{"compound": "K2AuAsI6", "space_group": "R3", "method": "r2SCAN+rVV10", "mean Bader basin volume V_Bader of K [Å3]": 24.0, "mean Bader basin volume V_Bader of Au [Å3]": 30.9, "mean Bader basin volume V_Bader of As [Å3]": 18.9, "mean Bader basin volume V_Bader of I [Å3]": 47.9}
{"compound": "K5US5", "space_group": "C2/m", "method": "r2SCAN+rVV10", "mean Bader basin volume V_Bader of K [Å3]": 21.7, "mean Bader basin volume V_Bader of U [Å3]": 19.6, "mean Bader basin volume V_Bader of S [Å3]": 37.0}
{"compound": "monoclinic Cr2K3Te6V", "space_group": "C2/m", "method": "r2SCAN+rVV10", "mean Bader basin volume V_Bader of K [Å3]": 22.1, "mean Bader basin volume V_Bader of Cr [Å3]": 12.7, "mean Bader basin volume V_Bader of V [Å3]": 12.6, "mean Bader basin volume V_Bader of Te [Å3]": 40.9}
{"compound": "orthorhombic F2O2PRb", "space_group": "Pnma", "method": "r²SCAN", "mean Bader basin volume V_Bader of Rb [Å3]": 26.3, "mean Bader basin volume V_Bader of P [Å3]": 3.0, "mean Bader basin volume V_Bader of O [Å3]": 19.3, "mean Bader basin volume V_Bader of F [Å3]": 16.3}
{"compound": "Rb2KTl3Cl6", "space_group": "C2/m", "method": "r2SCAN+rVV10", "mean Bader basin volume V_Bader of Rb [Å3]": 28.0, "mean Bader basin volume V_Bader of K [Å3]": 21.6, "mean Bader basin volume V_Bader of Tl [Å3]": 33.0, "mean Bader basin volume V_Bader of Cl [Å3]": 36.1}
{"compound": "cubic CrF6K3", "space_group": "Fm-3m", "method": "r2SCAN+U", "mean Bader basin volume V_Bader of K [Å3]": 20.1, "mean Bader basin volume V_Bader of Cr [Å3]": 7.3, "mean Bader basin volume V_Bader of F [Å3]": 16.4}
{"compound": "Cu2GeTe3", "space_group": "Fdd2", "method": "r2SCAN+rVV10", "mean Bader basin volume V_Bader of Cu [Å3]": 16.7, "mean Bader basin volume V_Bader of Ge [Å3]": 21.4, "mean Bader basin volume V_Bader of Te [Å3]": 34.5}
{"compound": "Sr3Rh3Zn", "space_group": "Cmcm", "method": "r²SCAN", "mean Bader basin volume V_Bader of Sr [Å3]": 20.0, "mean Bader basin volume V_Bader of Rh [Å3]": 28.3, "mean Bader basin volume V_Bader of Zn [Å3]": 20.3}
{"compound": "orthorhombic AgCl4NaZn", "space_group": "Imma", "method": "r²SCAN", "mean Bader basin volume V_Bader of Na [Å3]": 9.0, "mean Bader basin volume V_Bader of Ag [Å3]": 19.6, "mean Bader basin volume V_Bader of Zn [Å3]": 12.9, "mean Bader basin volume V_Bader of Cl [Å3]": 30.1}
{"compound": "monoclinic C14H19ClO", "space_group": "P21/m", "method": "r2SCAN+rVV10", "mean Bader basin volume V_Bader of C [Å3]": 9.3, "mean Bader basin volume V_Bader of H [Å3]": 6.4, "mean Bader basin volume V_Bader of O [Å3]": 17.5, "mean Bader basin volume V_Bader of Cl [Å3]": 30.2}
{"compound": "orthorhombic Cu3Hf4Rh", "space_group": "Pmmm", "method": "r²SCAN", "mean Bader basin volume V_Bader of Hf [Å3]": 14.8, "mean Bader basin volume V_Bader of Rh [Å3]": 22.3, "mean Bader basin volume V_Bader of Cu [Å3]": 17.7}
{"compound": "tetragonal BCa2N2", "space_group": "I4/mmm", "method": "r²SCAN", "mean Bader basin volume V_Bader of Ca [Å3]": 15.3, "mean Bader basin volume V_Bader of B [Å3]": 5.6, "mean Bader basin volume V_Bader of N [Å3]": 25.1}
{"compound": "monoclinic KC6HO4Cl2·2H2O", "space_group": "P21/c", "method": "r2SCAN+rVV10", "mean Bader basin volume V_Bader of K [Å3]": 19.8, "mean Bader basin volume V_Bader of H [Å3]": 1.8, "mean Bader basin volume V_Bader of C [Å3]": 7.0, "mean Bader basin volume V_Bader of O [Å3]": 16.9, "mean Bader basin volume V_Bader of Cl [Å3]": 27.1}
{"compound": "Zn2OF2", "space_group": "Ibam", "method": "r²SCAN", "mean Bader basin volume V_Bader of Zn [Å3]": 10.0, "mean Bader basin volume V_Bader of O [Å3]": 12.7, "mean Bader basin volume V_Bader of F [Å3]": 13.1}
{"compound": "hexagonal Fe6MgSn6", "space_group": "P6/mmm", "method": "r²SCAN", "mean Bader basin volume V_Bader of Mg [Å3]": 6.5, "mean Bader basin volume V_Bader of Fe [Å3]": 13.6, "mean Bader basin volume V_Bader of Sn [Å3]": 22.5}
{"compound": "AcH(CN2)", "space_group": "Cmcm", "method": "r²SCAN", "mean Bader basin volume V_Bader of Ac [Å3]": 22.6, "mean Bader basin volume V_Bader of C [Å3]": 6.2, "mean Bader basin volume V_Bader of N [Å3]": 15.7, "mean Bader basin volume V_Bader of H [Å3]": 12.4}
{"compound": "monoclinic C20H10F6", "space_group": "C2/c", "method": "r2SCAN+rVV10", "mean Bader basin volume V_Bader of C [Å3]": 9.9, "mean Bader basin volume V_Bader of H [Å3]": 6.8, "mean Bader basin volume V_Bader of F [Å3]": 15.5}
{"compound": "tetragonal FrNbS4Tl2", "space_group": "I-42m", "method": "r2SCAN+rVV10", "mean Bader basin volume V_Bader of Fr [Å3]": 37.7, "mean Bader basin volume V_Bader of Tl [Å3]": 32.0, "mean Bader basin volume V_Bader of Nb [Å3]": 14.6, "mean Bader basin volume V_Bader of S [Å3]": 33.6}
{"compound": "monoclinic CsO6UV", "space_group": "P21/c", "method": "r²SCAN", "mean Bader basin volume V_Bader of Cs [Å3]": 36.8, "mean Bader basin volume V_Bader of U [Å3]": 14.2, "mean Bader basin volume V_Bader of V [Å3]": 7.1, "mean Bader basin volume V_Bader of O [Å3]": 16.4}
{"compound": "tetragonal AgLa6Pd", "space_group": "I4/mmm", "method": "r²SCAN", "mean Bader basin volume V_Bader of La [Å3]": 32.4, "mean Bader basin volume V_Bader of Pd [Å3]": 31.7, "mean Bader basin volume V_Bader of Ag [Å3]": 30.1}
{"compound": "tetragonal FeGaPt6", "space_group": "P4/mmm", "method": "r²SCAN", "mean Bader basin volume V_Bader of Fe [Å3]": 9.4, "mean Bader basin volume V_Bader of Pt [Å3]": 16.4, "mean Bader basin volume V_Bader of Ga [Å3]": 10.3}
{"compound": "monoclinic C11H9BrO4", "space_group": "P21", "method": "r2SCAN+rVV10", "mean Bader basin volume V_Bader of C [Å3]": 9.0, "mean Bader basin volume V_Bader of H [Å3]": 6.1, "mean Bader basin volume V_Bader of O [Å3]": 15.4, "mean Bader basin volume V_Bader of Br [Å3]": 30.7}
{"compound": "orthorhombic AgMg", "space_group": "Pnma", "method": "r²SCAN", "mean Bader basin volume V_Bader of Mg [Å3]": 6.7, "mean Bader basin volume V_Bader of Ag [Å3]": 29.6}
{"compound": "Ba2IrPtZn6", "space_group": "Fm-3m", "method": "r²SCAN", "mean Bader basin volume V_Bader of Ba [Å3]": 28.0, "mean Bader basin volume V_Bader of Ir [Å3]": 26.8, "mean Bader basin volume V_Bader of Pt [Å3]": 27.2, "mean Bader basin volume V_Bader of Zn [Å3]": 20.4}
{"compound": "monoclinic Ba2GeInPd6", "space_group": "C2/m", "method": "r²SCAN", "mean Bader basin volume V_Bader of Ba [Å3]": 27.1, "mean Bader basin volume V_Bader of Pd [Å3]": 22.6, "mean Bader basin volume V_Bader of In [Å3]": 22.0, "mean Bader basin volume V_Bader of Ge [Å3]": 17.5}
{"compound": "orthorhombic CuHfInTe3", "space_group": "Pnma", "method": "r2SCAN+rVV10", "mean Bader basin volume V_Bader of Cu [Å3]": 14.9, "mean Bader basin volume V_Bader of In [Å3]": 27.4, "mean Bader basin volume V_Bader of Hf [Å3]": 14.9, "mean Bader basin volume V_Bader of Te [Å3]": 36.7}
{"compound": "triclinic C16H38Cl2CuN6O8", "space_group": "P-1", "method": "r2SCAN+rVV10", "mean Bader basin volume V_Bader of N [Å3]": 10.4, "mean Bader basin volume V_Bader of H [Å3]": 6.2, "mean Bader basin volume V_Bader of Cu [Å3]": 10.4, "mean Bader basin volume V_Bader of C [Å3]": 7.9, "mean Bader basin volume V_Bader of O [Å3]": 16.1, "mean Bader basin volume V_Bader of Cl [Å3]": 5.4}
{"compound": "trigonal ordered W0.75Mo0.25Fe2", "space_group": "P3m1", "method": "r²SCAN", "mean Bader basin volume V_Bader of W [Å3]": 16.5, "mean Bader basin volume V_Bader of Mo [Å3]": 15.2, "mean Bader basin volume V_Bader of Fe [Å3]": 11.3}
{"compound": "orthorhombic CaGa2Y", "space_group": "Amm2", "method": "r²SCAN", "mean Bader basin volume V_Bader of Ca [Å3]": 15.1, "mean Bader basin volume V_Bader of Y [Å3]": 19.2, "mean Bader basin volume V_Bader of Ga [Å3]": 32.6}
{"compound": "MgB", "space_group": "R-3m", "method": "r²SCAN", "mean Bader basin volume V_Bader of Mg [Å3]": 11.6, "mean Bader basin volume V_Bader of B [Å3]": 13.7}
{"compound": "orthorhombic P4Pd4Sr3", "space_group": "Pmmm", "method": "r²SCAN", "mean Bader basin volume V_Bader of Sr [Å3]": 17.5, "mean Bader basin volume V_Bader of Pd [Å3]": 20.6, "mean Bader basin volume V_Bader of P [Å3]": 20.7}
{"compound": "monoclinic AsF3GaH2O4Rb", "space_group": "C2/c", "method": "r²SCAN", "mean Bader basin volume V_Bader of Rb [Å3]": 25.7, "mean Bader basin volume V_Bader of Ga [Å3]": 6.6, "mean Bader basin volume V_Bader of H [Å3]": 1.5, "mean Bader basin volume V_Bader of As [Å3]": 7.6, "mean Bader basin volume V_Bader of O [Å3]": 17.7, "mean Bader basin volume V_Bader of F [Å3]": 14.5}